First-principles data

crystal, symmetry, case, method, remark, result
oxygen vacancy in amorphous Ga–Zn–O (Ga:Zn = 2:1), -, mean over samples, HSE06 (relaxed in HSE06), a learned potential made the glass; not checked against measurements, "long-range migration enthalpy Em from the ground-state site, q = +2 1.62 eV"
Zn in place of one Si atom 3.0 Å below the Co/Si-terminated CoSi(100) surface, -, -, rev-vdW-DF2, this method missed its lab check on pure metals; the clean slab may be magnetic, substitutional energy of Zn at the Si site (μ_Zn and μ_Si from the pure solids) 1.22 eV
CH3I on the Al/Co-terminated (110) surface of CoAl, -, -, rev-vdW-DF2, -, shortest I–Co bond length between adsorbate and surface 2.58 Å; shortest I–Al bond length between adsorbate and surface 3.07 Å; d(C–H) in the adsorbate 1.09 Å; d(C–I) in the adsorbate 2.24 Å
Ruddlesden-Popper Ba2HfO4, -, "(001) film at -2% biaxial strain, space group I4/mmm", HSE06 on r2SCAN+rVV10 geometries, not checked against measurements, calculated energy gap 4.81 eV
isolated S⁰–W⁰ atom pair, -, "lowest electronic state found, relative to the separate atoms", scalar-relativistic LDA, not checked against measurements, E_int at R = 0.6 Å 885.6 eV; E_int at R = 0.7 Å 520.9 eV; E_int at R = 0.8 Å 317.7 eV
diamond-cubic germanium, Fd-3m, "C–F defect pair (C_Ge–F_i), in its lowest form at each charge", HSE06, -, "relaxation volume in charge state -1 with the Fermi level at the valence band maximum -20.5 Å³; ΔV_rel (q = -1, EF = EC) -28.7 Å³; lowest (most negative or least positive) strain derivative of the formation energy among defect orientations, (001) biaxial tension, charge state -1, Fermi level at the valence band maximum 110 meV/%; biaxial strain coefficient of the defect formation energy ((001) plane, tensile positive), highest value over all orientations, charge state -1, Fermi energy at the valence-band edge 126 meV/%; strain derivative of the defect formation energy for uniaxial stress along [110] (tensile strain positive), charge state -1, EF at the VBM, minimum over defect orientations 52 meV/%; maximum strain derivative of the defect formation energy over orientations, uniaxial tension along [110], charge state -1, Fermi level at the VBM 62 meV/%"
gas-phase dissociation Zn(iPr) → Zn + iPr, -, -, PBE0-D3(BJ)//ωB97X-D3(BJ), not checked against measurements, bond dissociation energy at 0 K 0.31 eV
tetragonal niobium arsenide, I4_1md, "freestanding 1.77 nm (001) film, 12 atomic layers, unlike faces with the top one Nb-terminated, with 8.3 N atoms/nm² adsorbed in an ordered layer on the top face, 300 K, current along the more conductive in-plane <100> axis", PBEsol on rescaled r2SCAN geometries, not checked against measurements, G_ball/W (ΔEF = -0.2 eV) 9.81 G₀/nm; G_ball/W (ΔEF = -0.1 eV) 9.46 G₀/nm; G_ball/W (ΔEF = +0.1 eV) 5.36 G₀/nm; G_ball/W (ΔEF = +0.2 eV) 4.73 G₀/nm
isolated Li⁰–Au⁰ atom pair, -, "lowest electronic state found, positive if the Au end is positive", scalar-relativistic r2SCAN, -, dipole moment at a separation of 0.125 Å -0.08 D; dipole moment at a separation of 0.15 Å -0.08 D; dipole moment at a separation of 0.2 Å -0.12 D; dipole moment at a separation of 0.25 Å -0.21 D; dipole moment at a separation of 0.3 Å -0.30 D; dipole moment at a separation of 0.35 Å -2.12 D
amorphous In-Ga oxide (In:Ga = 3:1), -, "O atom (bonded to 3 In; 3.22 Å from the defect) at interstitial H (charge -1; as H on metal; nearest metals In at 1.9 Å, In at 2.0 Å, In at 3.2 Å, In at 3.4 Å and In at 3.5 Å)", HSE06 on r2SCAN geometries, such values missed their lab check; a learned potential made the glass; usually not the lowest form at this charge, ¹⁷O quadrupole coupling constant (C_Q) 5.39 MHz
amorphous HfO2 with 6.7 OH per nm², -, "reaction O-H* + HfCl4 → O-HfCl3* + HCl at a full inhibitor layer of 2,2,6,6-tetramethyl-3,5-heptanedione (enol) (bound by Hthd + OH* → C11H19O2* + H2O; 1.7 per nm²), 1.19 nm² cell, gas at 10 Pa", transition-state theory on HSE06-D3(BJ)//r2SCAN+rVV10, "not checked against measurements; a surface atom is drawn up, over an unknown barrier; an unconfirmed saddle; one patch of a glass that a learned potential made; with estimated vibrations", log10[k(250 °C)/s⁻¹] for the adsorbed precursor state reacting 2.5
carbon-depositing step CCHCHCHC* → CHCHCHC* + C* on mixed aluminum/scandium-terminated Al3Sc(111), -, -, r2SCAN+rVV10//rev-vdW-DF2, not checked against measurements; an adsorbed atom has sunk below the surface, reaction energy at infinite separation of the adsorbed species -0.47 eV